Relaxed structures from a DFT study of a Si vacancy near the interface of SiO2 on Si0.5Ge0.5(001) strained to Si

They can include metastable forms and reference structures, such as a clean host or a free molecule. Learned potentials proposed many of the starting structures, and made any amorphous part.

A periodic cell (Ge44H6O69Si88, charge -1, net moment 1 μB), relaxed in r2SCAN:
207
Lattice="10.8886 0 0 0 10.8886 0 0.5626 0.159 30.5215" pbc="T T T"
O 2.862 8.112 0.118
O 8.377 2.632 0.252
Si 4.381 4.084 0.618
Si 1.693 7.033 0.577
Si 3.927 9.282 0.613
Si 1.268 1.251 0.654
Si 9.162 9.074 0.741
Si 7.281 1.503 0.76
Si 7.504 7.33 0.759
Si 9.434 3.737 0.887
Si 2.798 5.352 1.868
Ge 5.618 8.212 1.946
Si 2.772 10.862 1.95
Ge 5.723 2.772 2.047
Si 8.308 5.479 2.006
Ge 0.156 8.2 1.964
Si 8.292 10.795 2.115
Ge 0.086 2.583 2.214
Ge 4.193 1.371 3.337
Ge 4.204 6.744 3.308
Si 1.524 4.064 3.404
Ge 9.712 6.783 3.438
Si 1.498 9.546 3.427
Si 7.016 4.146 3.48
Si 6.882 9.543 3.486
Ge 9.603 1.236 3.597
Si 2.899 2.768 4.794
Ge 5.569 5.438 4.844
Si 2.896 8.185 4.75
Si 8.321 8.201 4.808
Si 8.327 2.772 4.878
Ge 0.185 5.405 4.866
Ge 0.167 10.806 4.946
Ge 5.536 10.909 4.863
Ge 1.563 1.402 6.242
Ge 1.584 6.839 6.229
Ge 6.991 6.837 6.236
Si 4.179 9.529 6.237
Ge 6.962 1.411 6.264
Si 4.204 4.097 6.25
Si 9.677 4.087 6.279
Si 9.631 9.499 6.293
Si 8.329 5.445 7.647
Si 2.871 10.893 7.648
Ge 0.193 2.786 7.691
Ge 5.604 2.808 7.681
Si 2.901 5.461 7.661
Ge 0.18 8.207 7.669
Ge 5.62 8.248 7.656
Si 8.319 10.902 7.659
Ge 4.205 1.406 9.053
Ge 9.661 1.399 9.086
Si 1.579 4.139 9.087
Si 7.002 4.142 9.085
Ge 9.679 6.817 9.062
Ge 4.239 6.856 9.083
Si 1.546 9.581 9.076
Si 7.002 9.586 9.084
Si 2.936 2.829 10.489
Si 8.337 2.816 10.493
Ge 0.195 5.47 10.491
Ge 5.65 5.491 10.511
Si 8.372 8.24 10.454
Si 2.906 8.276 10.481
Ge 5.597 10.932 10.464
Ge 11.072 10.919 10.506
Ge 1.608 1.442 11.889
Ge 6.947 1.451 11.886
Si 4.256 4.177 11.928
Si 9.686 4.164 11.889
Ge 1.601 6.872 11.894
Ge 7.058 6.896 11.913
Si 4.233 9.627 11.902
Si 9.69 9.559 11.889
Si 8.265 10.876 13.207
Si 2.941 0.091 13.348
Ge 11.106 2.853 13.255
Si 8.399 5.514 13.335
Si 2.979 5.563 13.342
Ge 11.107 8.248 13.319
Ge 5.633 8.299 13.276
Ge 5.623 2.869 13.376
Ge 9.649 1.374 14.476
Si 1.582 4.227 14.66
Si 7.037 4.236 14.75
Si 1.657 9.566 14.715
Si 6.972 9.612 14.734
Ge 4.205 1.516 14.843
Ge 4.385 6.943 14.807
Ge 9.716 6.917 14.797
Si 11.025 10.911 15.82
Si 8.477 2.83 15.951
Ge 5.737 0.173 16.17
Si 2.998 3.144 16.181
Ge 0.328 5.584 16.17
Ge 6.053 5.81 16.248
Si 3.103 8.424 16.244
Si 8.37 8.368 16.167
O 1.051 1.165 16.554
Si 10.061 3.856 17.323
Si 4.283 4.698 17.295
Si 9.572 9.967 17.337
Si 7.42 1.339 17.377
Si 1.99 6.781 17.456
O 2.28 2.876 17.693
Si 4.245 10.078 17.71
Si 0.786 2.227 17.755
O 8.507 0.216 17.888
O 3.175 5.755 17.922
Ge 7.955 6.798 17.903
H 3.132 0.142 17.954
O 4.781 3.77 18.543
H 9.458 4.224 18.626
O 6.805 2.047 18.712
O 10.331 9.361 18.654
O 1.319 7.433 18.786
O 9.637 6.822 18.872
O 0.383 1.367 19.072
O 4.993 9.948 19.2
Si 10.731 7.9 19.284
Si 6.036 3.285 19.4
O 7.037 4.516 19.659
Si 6.975 6.115 19.955
O 5.432 6.629 20.223
Si 10.755 1.272 20.596
O 9.137 1.174 20.773
O 5.486 2.817 20.825
Si 5.307 10.27 20.766
O 10.938 8.169 20.886
O 6.836 10.755 21.052
O 11.263 2.616 21.315
O 0.48 10.812 21.266
O 4.364 0.533 21.416
O 7.742 6.277 21.405
Si 4.807 7.312 21.561
O 5.012 8.905 21.571
Si 8.261 0.193 21.733
O 2.983 2.712 21.744
O 3.235 6.966 21.699
Si 4.462 2.101 21.82
Si 10.674 9.451 21.821
O 1.514 4.911 21.881
O 9.068 9.69 21.911
Si 1.538 3.302 22.178
Si 2.374 6.017 22.68
O 5.604 6.704 22.843
Si 7.087 6.041 22.873
O 8.181 0.876 23.214
O 6.956 4.451 23.222
O 5.13 2.381 23.278
O 11.254 9.207 23.307
O 3.41 5.16 23.589
O 1.175 2.957 23.713
O 1.485 6.882 23.702
O 7.934 6.858 23.975
Si 6.118 3.369 24.107
H 1.714 3.336 24.415
Si 0.698 8.091 24.411
Si 8.009 1.105 24.806
O 7.1 2.432 24.984
Si 3.865 5.047 25.121
O 10.248 7.494 25.064
O 5.24 4.223 25.165
Si 8.727 7.096 25.352
O 7.278 10.664 25.401
O 9.391 1.416 25.635
O 1.562 8.753 25.596
O 2.671 4.187 25.82
O 4.053 6.497 25.795
O 8.691 5.667 26.114
O 5.535 8.716 26.171
O 8.082 8.284 26.26
Si 6.967 9.452 26.429
H 2.958 10.637 26.507
O 0.773 2.575 26.642
Si 10.131 2.078 26.927
Si 4.603 7.575 26.866
Si 2.243 9.419 26.902
Si 2.036 3.465 27.117
O 9.325 3.41 27.419
Si 8.975 4.993 27.547
O 3.317 8.335 27.502
O 3.159 2.526 27.801
O 5.3 4.093 27.902
O 6.949 10.107 27.92
O 5.489 6.753 27.962
O 1.12 9.813 28.011
O 10.23 0.929 28.076
O 5.426 1.392 28.229
O 1.657 4.636 28.153
O 10.202 5.837 28.22
O 7.636 5.176 28.432
Si 4.6 2.753 28.499
Si 6.044 5.367 28.595
Si 11.014 10.686 28.949
Si 6.193 0.175 28.985
Si 0.617 5.424 29.095
O 9.96 9.687 29.679
O 1.419 6.66 29.771
O 5.116 10.163 29.8
H 7.763 7.247 29.85
O 7.266 0.866 29.974
O 4.467 3.056 30.089
O 0.934 0.474 30.17
O 10.968 4.4 30.204
O 5.707 5.356 30.187
H 2.446 2.407 30.304

A periodic cell (Ge44H6O69Si88, charge -1, net moment 1 μB), relaxed in r2SCAN:
207
Lattice="10.8886 0 0 0 10.8886 0 0.5626 0.159 30.5215" pbc="T T T"
O 2.846 8.128 0.119
O 8.364 2.648 0.262
Si 4.373 4.162 0.619
Si 1.656 7.069 0.577
Si 3.916 9.293 0.62
Si 1.295 1.235 0.697
Si 9.125 9.123 0.745
Si 7.254 1.538 0.778
Si 9.429 3.781 0.824
Si 7.504 7.345 0.777
Si 2.782 5.389 1.881
Si 8.312 5.483 2.016
Ge 0.129 8.228 1.97
Ge 5.612 8.215 1.955
Si 2.78 10.843 2.001
Ge 5.696 2.803 2.051
Si 8.262 10.817 2.138
Ge 0.102 2.639 2.17
Ge 4.211 6.739 3.329
Ge 4.212 1.355 3.364
Si 1.542 4.06 3.42
Ge 9.726 6.769 3.45
Si 7.024 4.132 3.494
Si 1.498 9.518 3.461
Si 6.885 9.525 3.511
Ge 9.633 1.252 3.568
Si 2.901 2.732 4.817
Si 2.896 8.145 4.785
Si 8.322 8.163 4.828
Si 8.336 2.737 4.887
Ge 0.19 5.374 4.887
Ge 5.57 5.406 4.865
Ge 5.541 10.872 4.9
Ge 0.158 10.79 4.954
Ge 1.578 1.342 6.269
Ge 6.994 1.353 6.29
Si 4.223 4.038 6.276
Si 9.693 4.028 6.301
Ge 1.602 6.774 6.268
Ge 7.005 6.783 6.266
Si 9.643 9.448 6.311
Si 4.19 9.468 6.271
Ge 0.197 2.703 7.723
Ge 5.621 2.731 7.71
Si 2.911 5.372 7.7
Si 8.337 5.367 7.676
Ge 0.187 8.135 7.697
Ge 5.624 8.166 7.699
Si 2.876 10.811 7.684
Si 8.328 10.82 7.699
Ge 4.234 1.3 9.081
Ge 9.689 1.29 9.132
Si 1.604 4.023 9.129
Si 7.032 4.044 9.123
Ge 4.26 6.742 9.132
Ge 9.7 6.716 9.094
Si 1.563 9.477 9.118
Si 7.016 9.49 9.13
Si 2.95 2.68 10.535
Si 8.357 2.697 10.538
Ge 0.208 5.34 10.524
Si 8.38 8.115 10.495
Si 2.92 8.153 10.525
Ge 5.607 10.824 10.519
Ge 5.661 5.349 10.568
Ge 0.196 10.789 10.566
Ge 6.981 1.326 11.946
Si 9.735 4.002 11.944
Ge 1.621 6.719 11.932
Si 9.701 9.406 11.944
Ge 1.651 1.272 11.961
Si 4.293 3.982 11.984
Ge 7.069 6.759 11.96
Si 4.247 9.495 11.952
Ge 0.264 2.674 13.333
Ge 5.656 8.177 13.325
Si 8.275 10.725 13.259
Si 8.421 5.349 13.357
Si 2.996 5.363 13.355
Ge 11.125 8.077 13.367
Ge 5.618 2.65 13.497
Si 2.955 10.785 13.454
Ge 9.705 1.158 14.542
Si 1.68 4.012 14.737
Si 7.112 4.032 14.786
Ge 9.75 6.7 14.827
Ge 4.319 6.809 14.775
Si 1.698 9.305 14.812
Si 6.963 9.501 14.807
Ge 4.28 1.196 15.024
Si 11.058 10.643 15.904
Si 8.478 2.563 16.01
Si 8.371 8.177 16.125
Ge 0.355 5.347 16.188
Ge 5.9 5.587 16.157
Si 3.113 2.887 16.286
Si 3.133 8.164 16.375
Ge 5.654 10.64 16.52
O 1.157 0.862 16.601
Si 10.147 3.567 17.287
Si 4.318 4.492 17.422
Si 9.551 9.702 17.41
Si 7.415 1.085 17.481
Si 1.968 6.517 17.519
Ge 6.996 7.098 17.729
Si 0.871 1.964 17.754
O 2.373 2.588 17.782
O 3.132 5.466 18.016
O 8.548 10.875 17.989
Si 4.408 9.294 18.465
H 9.678 3.929 18.639
O 5.113 3.861 18.696
O 10.169 8.928 18.719
H 3.129 10.024 18.695
O 7.01 1.996 18.787
O 1.224 7.088 18.865
O 0.388 1.139 19.059
Si 6.44 3.349 19.446
O 9.659 6.403 19.436
O 5.485 10.213 19.418
O 7.599 4.492 19.521
Si 10.737 7.625 19.499
O 4.398 7.929 19.539
Si 8.083 6.044 19.682
Si 10.944 1.245 20.627
O 5.951 3.015 20.941
O 9.347 1.234 20.952
O 11.042 8.127 21.016
Si 5.502 10.507 21
O 0.705 2.626 21.133
Si 4.466 7.769 21.165
O 7.938 6.387 21.279
O 0.683 10.795 21.303
O 4.542 0.842 21.436
O 3.302 3.121 21.422
O 7.006 10.879 21.46
O 3.013 7.3 21.74
Si 4.702 2.408 21.758
O 5.501 6.69 21.838
O 4.928 9.202 21.781
O 1.576 5.02 21.864
Si 10.871 9.468 21.91
Si 8.494 0.278 21.956
Si 1.813 3.409 21.997
O 9.28 9.752 22.071
Si 6.9 6.22 22.513
Si 2.354 6.175 22.689
O 6.83 4.686 23.057
O 5.104 2.648 23.313
O 8.475 0.981 23.411
O 0.643 9.249 23.367
O 1.605 2.859 23.502
O 3.52 5.413 23.54
O 1.377 6.796 23.814
O 7.395 7.077 23.825
Si 6.135 3.632 24.077
H 2.034 3.301 24.242
Si 0.534 8.029 24.413
O 9.884 7.586 24.537
Si 7.997 1.301 24.907
O 7.185 2.706 24.891
Si 3.874 5.229 25.097
Si 8.414 7.259 25.085
O 5.3 4.485 25.175
O 7.08 10.941 25.435
O 2.696 4.294 25.739
O 3.969 6.67 25.803
O 9.303 1.512 25.855
O 1.097 8.47 25.858
O 8.546 5.89 25.973
O 7.932 8.492 26.043
H 2.585 10.506 26.122
O 5.395 8.9 26.229
Si 6.838 9.644 26.387
O 0.732 2.732 26.613
Si 4.482 7.733 26.907
Si 1.978 9.394 26.862
Si 10.105 2.278 27.033
Si 2.014 3.62 27.049
O 9.296 3.657 27.37
Si 8.902 5.24 27.419
O 3.163 8.464 27.509
O 3.118 2.684 27.773
O 5.289 4.189 27.903
O 6.912 10.215 27.912
O 1.601 4.813 28.049
O 5.344 6.881 28.003
O 1.015 9.996 28.018
O 10.155 6.049 28.105
O 10.253 1.207 28.258
O 5.349 1.472 28.261
O 7.574 5.412 28.325
Si 4.555 2.863 28.495
Si 5.985 5.5 28.58
Si 6.14 0.251 28.998
Si 11.422 5.553 29.008
Si 10.944 10.825 29.022
O 9.866 9.8 29.688
O 1.353 6.726 29.774
O 5.091 10.202 29.812
H 7.773 7.259 29.869
O 7.219 0.929 29.985
O 4.41 3.171 30.082
O 10.841 4.48 30.06
O 5.718 5.426 30.186
O 0.889 0.437 30.307
H 2.505 2.285 30.262

A periodic cell (Ge44H6O69Si88, charge -1, net moment 1 μB), relaxed in r2SCAN:
207
Lattice="10.8886 0 0 0 10.8886 0 0.5626 0.159 30.5215" pbc="T T T"
O 8.378 2.67 0.239
O 2.894 8.154 0.153
Si 4.37 4.066 0.602
Si 1.744 7.069 0.62
Si 3.972 9.307 0.639
Si 1.33 1.185 0.668
Si 7.297 1.525 0.743
Si 7.491 7.333 0.739
Si 9.166 9.051 0.705
Si 9.448 3.755 0.884
Si 2.796 5.341 1.857
Ge 5.69 2.737 2.023
Si 8.278 5.475 1.982
Ge 0.134 8.189 1.959
Ge 5.62 8.194 1.951
Si 2.82 10.865 1.994
Si 8.279 10.781 2.065
Ge 0.085 2.546 2.168
Ge 4.171 6.734 3.29
Ge 4.189 1.369 3.367
Si 1.49 4.046 3.363
Si 6.959 4.142 3.436
Ge 9.669 6.776 3.415
Si 1.458 9.546 3.405
Si 6.862 9.548 3.457
Ge 9.569 1.222 3.55
Si 2.822 8.15 4.711
Si 8.255 2.744 4.815
Si 2.836 2.751 4.77
Ge 0.117 5.362 4.819
Ge 5.499 5.407 4.812
Si 8.261 8.184 4.772
Ge 0.095 10.778 4.914
Ge 5.497 10.871 4.855
Ge 1.474 1.381 6.191
Ge 6.894 1.397 6.228
Si 4.117 4.08 6.218
Si 9.583 4.055 6.218
Ge 1.491 6.805 6.181
Ge 6.895 6.828 6.177
Si 4.091 9.491 6.181
Si 9.544 9.477 6.258
Ge 10.955 2.732 7.628
Ge 5.492 2.764 7.633
Si 2.78 5.418 7.616
Si 8.202 5.407 7.558
Ge 10.949 8.149 7.618
Ge 5.492 8.197 7.606
Si 2.755 10.837 7.571
Si 8.21 10.864 7.619
Ge 4.067 1.343 8.966
Ge 9.536 1.357 9.042
Si 1.431 4.086 9.015
Si 6.873 4.126 9.007
Ge 4.097 6.814 9.033
Ge 9.513 6.768 8.983
Si 1.417 9.534 8.997
Si 6.847 9.555 9.014
Si 2.758 2.725 10.388
Si 8.179 2.787 10.407
Ge 5.486 5.428 10.446
Ge 10.884 5.388 10.391
Si 2.738 8.222 10.414
Si 8.179 8.179 10.362
Ge 10.93 10.841 10.434
Ge 5.424 10.881 10.402
Ge 1.436 1.363 11.834
Ge 6.762 1.45 11.775
Si 4.074 4.052 11.795
Si 9.512 4.092 11.837
Ge 1.359 6.811 11.758
Ge 6.842 6.872 11.845
Si 9.494 9.493 11.771
Si 4.035 9.587 11.835
Si 8.081 10.862 13.032
Si 2.692 5.393 13.1
Ge 10.899 2.733 13.209
Si 8.181 5.457 13.221
Ge 10.842 8.144 13.204
Ge 5.402 8.273 13.227
Ge 5.391 2.774 13.315
Si 2.734 10.899 13.322
Ge 9.411 1.265 14.442
Ge 3.963 6.793 14.495
Si 1.407 4.099 14.57
Si 6.813 4.18 14.626
Si 1.341 9.464 14.591
Si 6.806 9.675 14.562
Ge 9.449 6.833 14.711
Ge 4.013 1.413 14.854
Si 8.169 2.722 15.825
Si 10.732 10.747 15.814
Ge 5.575 5.736 15.932
Ge 10.922 5.387 16.002
Si 2.665 8.133 16.006
Si 8.015 8.301 15.961
Si 2.827 3.06 16.17
Ge 5.488 10.892 16.178
O 0.848 0.922 16.558
Si 9.811 3.645 17.183
Si 4.509 8.956 17.191
Si 4.039 4.669 17.293
Si 9.213 9.78 17.293
Si 1.559 6.56 17.395
Ge 6.412 7.395 17.485
O 2.059 2.734 17.635
Si 0.576 2.066 17.672
O 8.263 0.096 17.927
O 2.842 5.654 17.899
Si 6.744 0.661 18.13
H 9.346 4.151 18.494
H 3.969 9.342 18.528
O 6.773 2.223 18.629
O 4.801 4.012 18.587
O 9.891 9.058 18.604
O 0.658 6.996 18.707
O 11.102 1.297 19.047
Si 6.137 3.537 19.347
O 7.257 4.709 19.437
Si 10.301 7.737 19.434
O 6.082 10.691 19.369
O 8.974 6.795 19.59
Si 7.627 6.098 20.196
O 6.231 6.949 20.38
Si 10.928 1.373 20.638
O 5.687 3.176 20.855
O 10.872 8.243 20.882
Si 5.746 10.63 20.944
O 9.356 1.42 21.07
O 0.778 2.724 21.108
O 0.636 10.875 21.259
O 4.589 0.797 21.355
O 5.303 9.156 21.429
O 3.756 7.037 21.617
Si 5.309 7.547 21.57
O 8.049 5.77 21.74
O 7.032 0.266 21.761
Si 4.738 2.334 21.849
O 1.868 5.11 21.773
Si 10.806 9.537 21.847
O 3.254 2.911 21.927
Si 8.568 0.464 22.118
Si 1.769 3.505 22.107
O 9.241 9.882 22.095
Si 2.785 6.169 22.589
O 5.999 7 22.939
Si 7.325 6.076 23.143
O 5.478 2.444 23.286
O 0.572 9.245 23.287
O 8.687 1.123 23.583
O 1.153 3.239 23.575
O 3.72 5.274 23.576
O 1.882 7.061 23.592
O 6.996 4.645 23.816
O 8.279 6.988 24.064
H 1.554 3.657 24.345
Si 6.188 3.373 24.394
Si 1.001 8.156 24.385
Si 8.16 1.171 25.097
O 10.611 7.487 25.118
Si 3.904 5.075 25.157
O 7.154 2.425 25.279
O 5.049 3.972 25.37
Si 9.065 7.174 25.446
O 1.851 8.881 25.545
O 7.419 10.657 25.455
O 2.529 4.438 25.766
O 4.239 6.485 25.851
O 9.442 1.413 26.05
O 8.927 5.734 26.184
O 5.798 8.616 26.192
O 8.409 8.371 26.349
Si 7.176 9.432 26.487
H 3.125 10.746 26.646
O 0.86 2.646 26.68
Si 4.777 7.574 26.913
Si 2.426 9.49 26.929
Si 2.103 3.589 27.084
Si 10.282 2.165 27.194
O 3.509 8.4 27.503
O 3.33 2.688 27.605
O 9.499 3.52 27.642
Si 9.134 5.103 27.65
O 5.579 4.073 27.957
O 1.22 9.809 27.984
O 7.035 10.103 27.964
O 5.578 6.756 28.066
O 5.437 1.374 28.217
O 1.751 4.655 28.233
O 10.342 5.983 28.291
O 10.511 1.07 28.369
Si 4.705 2.797 28.443
O 7.79 5.313 28.509
Si 6.192 5.389 28.68
Si 6.233 0.183 28.985
Si 11.164 10.622 29.03
Si 0.722 5.48 29.154
O 10.02 9.641 29.64
O 1.533 6.716 29.784
H 7.708 7.316 29.834
O 5.17 10.181 29.824
O 7.304 0.921 29.933
O 4.416 3.113 30.014
H 2.403 2.276 30.178
O 11.014 4.471 30.248
O 1.11 0.176 30.338
O 5.808 5.328 30.257

A periodic cell (Ge44H6O69Si88), relaxed in r2SCAN:
207
Lattice="10.8886 0 0 0 10.8886 0 0.5626 0.159 30.5215" pbc="T T T"
O 2.875 8.16 0.134
O 8.381 2.683 0.257
Si 4.376 4.167 0.612
Si 1.69 7.099 0.587
Si 3.948 9.32 0.63
Si 1.335 1.223 0.684
Si 9.147 9.126 0.747
Si 7.28 1.561 0.762
Si 9.452 3.803 0.828
Si 7.518 7.363 0.78
Si 2.798 5.405 1.875
Ge 5.708 2.814 2.034
Si 8.326 5.502 2.012
Ge 0.147 8.245 1.972
Ge 5.634 8.235 1.96
Si 2.821 10.871 2.011
Ge 0.127 2.639 2.146
Si 8.283 10.836 2.118
Ge 4.22 6.759 3.317
Ge 4.237 1.384 3.367
Si 1.549 4.075 3.4
Ge 9.736 6.792 3.443
Si 1.512 9.546 3.449
Ge 9.648 1.27 3.548
Si 7.026 4.154 3.473
Si 6.904 9.557 3.499
Si 2.909 2.76 4.801
Ge 5.575 5.427 4.845
Si 2.902 8.166 4.767
Si 8.332 8.192 4.813
Si 8.342 2.758 4.854
Ge 0.196 5.389 4.868
Ge 0.165 10.811 4.937
Ge 5.564 10.902 4.891
Ge 1.579 1.37 6.242
Ge 1.602 6.797 6.245
Ge 7.001 6.814 6.236
Si 4.2 9.498 6.236
Ge 7.007 1.39 6.279
Si 9.686 4.049 6.267
Si 4.224 4.069 6.258
Si 9.648 9.477 6.295
Si 8.328 5.393 7.629
Si 2.884 10.838 7.638
Ge 0.186 2.726 7.684
Ge 5.621 2.768 7.69
Si 2.908 5.4 7.678
Ge 0.186 8.159 7.674
Ge 5.62 8.2 7.666
Si 8.336 10.852 7.681
Ge 4.23 1.325 9.04
Ge 9.684 6.731 9.048
Ge 9.697 1.32 9.115
Si 1.583 4.044 9.083
Si 7.02 4.102 9.095
Ge 4.245 6.792 9.098
Si 1.581 9.507 9.07
Si 7.011 9.521 9.093
Si 8.37 8.136 10.44
Si 2.923 2.695 10.474
Si 8.344 2.743 10.486
Ge 5.649 5.432 10.535
Ge 11.079 5.362 10.476
Si 2.899 8.183 10.507
Ge 0.243 10.816 10.522
Ge 5.593 10.847 10.481
Si 9.75 9.4 11.843
Ge 6.957 1.378 11.874
Si 9.716 4.038 11.898
Si 4.227 4.057 11.872
Ge 1.569 6.751 11.899
Si 4.231 9.527 11.928
Ge 1.673 1.292 11.96
Ge 7.043 6.851 11.953
Si 8.354 10.767 13.065
Ge 0.247 2.698 13.278
Ge 5.543 2.757 13.345
Si 2.928 5.386 13.3
Si 8.401 5.407 13.287
Ge 11.076 8.068 13.379
Ge 5.627 8.271 13.364
Si 2.978 10.79 13.48
Ge 9.709 1.152 14.452
Si 7.059 4.076 14.632
Si 1.601 4.043 14.703
Ge 4.287 6.774 14.726
Si 7.086 9.674 14.676
Si 1.643 9.319 14.82
Ge 9.657 6.709 14.859
Ge 4.288 1.358 14.963
Si 8.167 2.373 15.763
Si 10.965 10.618 15.908
Ge 6.367 0.621 16.09
Ge 5.849 5.522 16.096
Si 8.246 8.248 16.098
Ge 11.019 5.173 16.213
Si 2.98 2.907 16.27
Si 2.919 7.917 16.341
O 1.095 0.776 16.656
Si 9.814 3.33 17.197
Si 4.299 4.405 17.391
Si 1.814 6.275 17.545
Ge 6.512 7.412 17.526
Si 9.507 9.624 17.465
Si 0.698 1.919 17.735
O 2.144 2.672 17.72
O 3.123 5.384 18.02
O 8.553 10.743 18.214
Si 7.067 0.518 18.348
Si 4.385 8.226 18.367
H 9.386 3.776 18.534
H 4.321 9.698 18.532
O 5.148 3.752 18.619
O 10.256 8.777 18.639
O 7.19 2.067 18.844
O 1.236 6.921 18.929
O 11.179 1.152 19.093
O 7.207 7.125 19.191
Si 6.468 3.377 19.469
O 7.559 4.565 19.544
O 9.679 6.308 19.51
Si 10.755 7.523 19.534
O 6.241 10.596 19.479
Si 8.131 6.04 19.933
Si 10.902 1.248 20.673
O 5.918 3.044 20.939
O 9.31 1.214 21.049
Si 4.589 7.642 20.957
O 11.074 8.115 21.011
Si 5.721 10.573 21.012
O 0.674 2.63 21.154
O 4.598 0.803 21.307
O 0.671 10.79 21.305
O 3.277 3.027 21.439
O 5.056 9.15 21.357
O 8.136 6.192 21.546
O 3.141 7.249 21.626
Si 4.699 2.357 21.746
O 1.648 5.016 21.822
O 5.636 6.676 21.791
Si 10.89 9.448 21.918
O 6.999 10.925 21.931
Si 1.803 3.401 22.01
O 9.294 9.706 22.091
Si 8.57 0.266 22.153
Si 2.444 6.174 22.63
Si 6.94 6.152 22.629
O 6.752 4.631 23.156
O 5.116 2.519 23.301
O 0.662 9.245 23.373
O 1.569 2.898 23.522
O 3.59 5.417 23.514
O 8.759 0.949 23.595
O 1.462 6.83 23.731
O 7.376 7.032 23.94
Si 6.092 3.517 24.125
H 1.935 3.381 24.272
Si 0.571 7.999 24.395
O 9.924 7.525 24.517
O 7.187 2.621 24.904
Si 8.068 1.265 25.013
Si 3.869 5.201 25.089
Si 8.47 7.225 25.138
O 5.202 4.308 25.221
O 7.142 10.883 25.445
O 2.609 4.365 25.709
O 4.055 6.633 25.791
O 1.129 8.42 25.847
O 9.284 1.509 26.05
O 8.616 5.855 26.016
O 8.017 8.463 26.102
H 2.599 10.472 26.091
O 5.46 8.862 26.228
Si 6.897 9.604 26.417
O 0.747 2.749 26.66
Si 2.005 9.362 26.843
Si 4.53 7.708 26.902
Si 2.029 3.652 27.053
Si 10.146 2.296 27.159
O 9.345 3.675 27.5
Si 8.957 5.258 27.487
O 3.2 8.438 27.48
O 3.187 2.733 27.706
O 5.389 4.189 27.921
O 6.94 10.203 27.931
O 5.373 6.878 28.024
O 1.044 9.974 27.999
O 1.651 4.825 28.089
O 10.212 6.09 28.133
O 5.375 1.476 28.255
O 10.358 1.235 28.379
O 7.63 5.466 28.382
Si 4.601 2.881 28.477
Si 6.037 5.514 28.61
Si 6.169 0.262 28.996
Si 0.584 5.584 29.032
Si 11.014 10.789 29.052
O 9.906 9.778 29.689
O 1.401 6.766 29.78
O 5.12 10.229 29.825
H 7.773 7.3 29.873
O 7.254 0.954 29.968
O 4.403 3.193 30.06
O 10.883 4.523 30.09
H 2.488 2.261 30.197
O 5.743 5.437 30.211
O 0.985 0.32 30.354
